Computed values

* gaseous FeCp(CO), name: carbonyl(cyclopentadienyl)iron: r²SCAN-D4//ωB97X-D3(BJ) (remark: a ground state's spin is unsure) adiabatic ionization energy 7.41 eV
* TiN(111), with a full layer of NH in the places of the next N, O atom (in ClMoO2; bonded to Mo; accepting 2 H bonds from N; one of 2 alike) of the adsorbed product of the step N-H* + MoO2Cl2 → N-MoO2Cl* + HCl, coverage 1.08 per nm²: RPBE ΔSCF on r²SCAN+rVV10 geometries (remark: its lab check passed, but had no case like this; an idealized termination; the product may have lower forms) binding energy of the O 1s photoemission line (zero at the Fermi level, calibrated using one measured line) 530.18 eV
* a-HfO2 with an OH site density of 6.7 sites/nm², reaction CH3S* + H* → MeSH at a full inhibitor layer of methanethiol (bound by MeSH + OH* → CH3S* + H2O; 3.3 per nm²), cell footprint 1.19 nm²: transition-state theory on optB88-vdW//r²SCAN+rVV10 (remark: r2SCAN+rVV10 missed its lab check on layers' densities and losses; an unconfirmed saddle; one patch of a glass that a learned potential made; with estimated vibrations) Arrhenius activation energy for the forward reaction (250 °C) 0.76 eV, base-10 logarithm of the forward rate constant in s⁻¹ at 250 °C 6.1, decadic logarithm of the reverse reaction rate constant, k in s⁻¹, at 250 °C 12.3
* NH3 adsorbed on Rh(111) precovered with 6.0 Cl per nm², 1.01 nm² cell: RPBE//rev-vdW-DF2 (remark: the same calculation in rev-vdW-DF2 missed its lab check on clean surfaces) surface binding energy of the adsorbate, E_b (negative if bound) -0.76 eV, adsorption energy difference from the bare surface (positive if weaker) -0.17 eV
* amorphous Al2O3 with 7.2 OH per nm², reaction O-H* + Ru(EtCp)2 → O-Ru(EtCp)* + EtCpH (Ru(EtCp)2 = bis(ethylcyclopentadienyl)ruthenium) at a full inhibitor layer of acetylacetone (enol) (bound by Hacac + OH* → C5H7O2* + H2O; 3.6 per nm²), less one molecule per cell,, 1.11 nm² cell: ωB97M-V//r²SCAN+rVV10 (remark: not checked against measurements; one patch of a glass that a learned potential made; the separated products may be too high; the slab has a lower form) reaction energy including product desorption, relative to the separated reactants 2.84 eV
* Si–N bond cleavage by aqueous NH2O⁻ in the silicon nitride cluster model Si(NH2)2(OH)-NHSiH3, associative pathway, 3 additional explicit waters, etchant concentration 1 mol/L: ωB97M-V/SMD//B3LYP-D4 (remark: this method missed its lab check; in ωB97M-V/SMD it lies below a neighboring minimum, so is no barrier from that side) Gibbs free energy of TS3 (Si-N bond cleavage) relative to the separated reactants at 25 °C 45.0 kJ/mol
* lone Zr atom on a substrate-free pristine 1H-MoSe2 single layer: RPBE on r²SCAN+rVV10 geometries (remark: not checked against measurements; assumes that the spin changes freely; a lower state that displaces an atom of the sheet isn't counted) through-plane migration barrier across the sheet from the deepest site 0.87 eV
* isolated neutral Zn–Pd diatomic system, lowest-energy electronic solution found, head-on encounter, energy as E_CM: scalar-relativistic CCSD(T) (remark: not checked against measurements) apsis of the collision at 1000 eV 0.615 Å
* vapor-phase elimination of atomic F from GeH2F to give GeH2: B2GP-PLYP-D3(BJ)//ωB97X-D3(BJ) (remark: not checked against measurements) BDE(0 K) 4.24 eV
* amorphous InGaZnO4 (cooled at 3 K/ps), Zn atom (bonded to 4 O; 2.65 Å from the defect) at interstitial H (charge +1; as a hydroxyl; nearest metals Ga at 2.5 Å, Zn at 2.7 Å, Zn at 2.7 Å, In at 2.8 Å and Zn at 2.8 Å): DFT (r2SCAN) (remark: such values missed their lab check; a learned potential made the glass) ⁶⁷Zn quadrupolar coupling constant C_Q -24.1 MHz, EFG asymmetry parameter η 0.27
* the reaction Al(CH3CH(CH2)CH3)2Br* → Al(CH3CH(CH2)CH3)2* + Br* on Al-terminated Al3Ta(110): rev-vdW-DF2 d(Al–Br) at the transition state for the bond being cleaved 5.46 Å, imaginary frequency of the transition state (magnitude, rigid slab) 17 cm^-1, net charge on the adsorbate at the saddle point (Bader partitioning) -1.10 e, ΔZPE‡ (forward) -0.03 eV
* a shorted capacitor of polar (Pca21) Hf0.5Zr0.5O2 (001) on W(110) and under Mo(110), 8 cation planes thick, ordered alloy, bcc W and bcc Mo strained to fit the film, abrupt single-domain model, polarization counted from cubic fluorite, polarized away from the top interface: r²SCAN+rVV10 (remark: not checked against measurements; sensitive to the k-mesh) out-of-plane electric field in the film (negative when opposite to the polarization) 1.2 MV/cm
* amorphous In-Ga oxide (In:Ga = 1:1), In atom (bonded to 5 O; 2.80 Å from the defect) at interstitial H (charge -1; as H on metal; nearest metals In at 1.8 Å, Ga at 2.7 Å, In at 2.8 Å, Ga at 2.9 Å and Ga at 3.1 Å): LAK on r²SCAN geometries (remark: such values missed their lab check, which had only other elements; a learned potential made the glass; usually not the lowest form at this charge) C_Q (e²qQ/h) of ¹¹⁵In 258 MHz
* surface-hydroxylated bixbyite Y2O3(111) (3.1 × 10¹⁴ bridging OH/cm²) after HF uptake of 2.1 × 10¹⁴ cm⁻², simulation cell with a 1.94 nm² cross-section parallel to the surface: r²SCAN+rVV10 average Bader charge on added H atoms coordinated to 1 O 0.54 e, ⟨d(H–O)⟩ for added H bonded to 1 O 0.961 Å
* interstitial Li atom in organosilicate glass (SiCOH) with CH3:Si = 1:1, +1 charge state, average over supercells: DFT (r2SCAN) (remark: the glass is a bond-switching model) Bader charge of Li at the transition state of migration 0.92 e, total magnetic moment at the transition state of migration 0 μB, nearest-neighbor distance of Li at the transition state of migration 1.91 Å, strain energy of the glass at the transition state of migration 0.68 eV
* Cu2O(100) with bridging OH at an areal density of 5.6/nm², standing in for copper's native oxide, bis(ethylcyclopentadienyl)ruthenium adsorbed on a full inhibitor layer of (dimethylamino)trimethylsilane (bound by SiMe3(NMe2) + H* → SiC3H9* + C2H7N; 2.8 per nm²), less one molecule per cell,, cell footprint 1.43 nm²: optB88-vdW//r²SCAN+rVV10 (remark: not checked against measurements) molecular E_ads, negative for exothermic adsorption -1.07 eV
* gaseous diethylselenium (SeEt2), C atom (bonded to 3 H and C; one of 2 alike), isolated molecule: r²SCAN ΔSCF on r²SCAN+rVV10 geometries (remark: its lab check passed, but lacked some of these elements) binding energy E_b of the carbon 1s level with respect to the vacuum level on a scale anchored to one measured peak 290.67 eV, C 1s binding energy shift relative to C bonded to 4 H in gas-phase CH4 -0.17 eV, initial-state C 1s chemical shift referenced to C bonded to 4 H atoms in the free CH4 molecule 0.51 eV, final-state contribution to the C 1s core-level shift relative to C bonded to 4 H in gas-phase CH4 -0.68 eV
* zinc blende Al0.83Sc0.17N with In on 16.7% of the cation sites, stress-free, one quasi-random Al32Sc8In8N48 cell: r²SCAN+rVV10 (remark: not checked against measurements) lattice parameter a 4.547 Å
* reaction GeCl4(g) + e⁻ → GeCl3⁻(g) + Cl(g): ωB97M-V//ωB97X-D3(BJ) (remark: not checked against measurements) E_th (thermochemical, 0 K) -0.10 eV
* tetragonal P42/nmc Hf0.5Zr0.5O2 with Si substituting 6.25% of the cations, lattice-matched to the polar phase's (111) plane under +3% biaxial strain, own minimum-energy orientation, cation disorder from a single Hf15Zr15Si2O64 SQS: DFT (LDA) (remark: not checked against measurements; the tetragonal cell is distorted, and is tetragonal only on average) mean electronic dielectric constant 5.17
* amorphous Ga2O3, O atom (neighbours Ga at 1.86 Å (which has 4 O), Ga at 1.93 Å (3 O), Ga at 1.96 Å (6 O); 3.17 Å from the defect) at interstitial H (charge 0; as a hydroxyl; nearest metals Ga at 2.4 Å, Ga at 2.6 Å, Ga at 2.6 Å, Ga at 3.2 Å and Ga at 3.2 Å): HSE06 on r²SCAN geometries (remark: a learned potential made the glass; this form is never the stable one in HSE06) integrated s spin density within the atom's PAW sphere 0.014 electrons, p-projected spin density integrated over the atomic PAW sphere 0.053 electrons
* a-WO3 with 4.1 OH/nm² (W native oxide model), reaction C2H3O2* + H2O → AcOH + OH* at a full inhibitor layer of acetic acid (bound by AcOH + OH* → C2H3O2* + H2O; 3.4 per nm²), 1.46 nm² slab cell, gas phase at 10 Pa: transition-state theory on HSE06-D3(BJ)//r²SCAN+rVV10 (remark: r2SCAN+rVV10 missed its lab check on layers' densities and losses; a higher saddle may lie on the way; one patch of a glass that a learned potential made) lg of the reactive collision probability at the surface at 250 °C -13.9
* Ti at the coincidence interface of Cu(111) with Ru(0001), one solute atom per 0.72 nm², matched at 13:12 surface cells, rotated by 16.1°, Ru strained by -2.7% and -2.7%: DFT (r2SCAN) (remark: not checked against measurements; an idealized interface, with no sites tried inside the Ru; the conductor would break within itself first) E(solute on Ru fracture surface) − E(substitutional solute in bulk Cu) -0.82 eV
* Pbcn ZrO2 (100) slab in vacuum (6 cation layers), clean surfaces, biaxial strain ε = -1.5%, indices of the 5.0 × 5.6 × 5.2 Å bulk cell: one-shot HSE06 on r²SCAN+rVV10 orbitals and geometries (remark: not checked against measurements; the Pbcn crystal isn't quite a minimum; the film left that phase as it relaxed, and what it became depends on the search; the k-mesh can miss a band edge) IP (average of both sides) 8.39 eV, χ (mean of both faces) 3.29 eV, computed energy band gap (counting any surface states) 5.10 eV
* reaction [RuF5]2(g) + 14 SiH2Cl2(g) → Ru2Si3(s) + 5 SiCl2F2(g) + 6 SiHCl3(g) + 11 H2(g): ωB97M(2) with measured sublimation enthalpies and rev-vdW-DF2's formation energy of the solid (remark: the same calculation in ωB97M-V missed its lab check) 298 K reaction enthalpy -26.07 eV
* MgO, Fe(Mg): r²SCAN with HSE06 band edges (remark: this method missed its lab check) minimum stable charge state -1 e
* SiO2 (amorphous, 4.1 surface OH per nm²), Zr atom (in C8H26N4Zr; bonded to 4 N, and to 2 O of the surface) of reacted Zr(NMe2)4 (turned into C8H26N4Zr (with H2 from the slab, on O)), 0.69 nm⁻² coverage: r²SCAN on r²SCAN+rVV10 geometries (remark: one small patch, and a learned potential made the glass; the surface is metastable, as it has a lower form; other products may be lower) ground-state partial charge on Zr from Bader analysis 2.45 e, Bader charge of Zr with the core hole (hole charge included) 2.39 e, Bader electrons gained by the adsorbate upon core-hole creation (overestimates the charge transfer) 0.25
* NiAl [Pm-3m], Rh on Al's site: PBEsol + defect scattering theory (remark: not checked against measurements) specific residual resistivity (dilute limit) 8.25 μΩ cm per at.%
* gaseous Hf(vinyl)Cl3, name: trichloro(vinyl)hafnium: ωB97X-D3(BJ) zero-point vibrational energy (ZPVE) 1.224 eV
* silicon (100)-(2×1) with a single hydrogen on each dimer atom, etch step F2(g) → F (on a further Si and a further Si) + F (on a further Si), with the surface's Si-Si parted (the first reaction of F2 near the Si-Ge back bond of (*Ge)2(*SiH)SiH; Ge in place of two of the site's Si neighbours), simulation cell with a 1.18 nm² cross-section parallel to the surface: r²SCAN+rVV10 change in zero-point energy from the separated reactants to the product 0.05 eV
* gaseous GaF(NH2)⁺, singlet, cation of: amidofluorogallium: ωB97X-D3(BJ) Hirshfeld charge q(Ga) 1.09 e, Hirshfeld charge q(F) -0.17 e, net charge on the amido ligand from Hirshfeld population analysis 0.08 e
* reaction [GaF2(H2O)4]⁺(aq) ⇌ [GaF2(OH)(H2O)3](aq) + H⁺(aq): LC-ωPBE-D3(BJ)/SMD//B3LYP-D4 with no outer waters and a literature proton hydration energy (remark: the same calculation in ωB97M-V/SMD missed its lab check; the method's mean absolute error on like measurements is 4.1 log units) −log K_a at 25 °C 5.7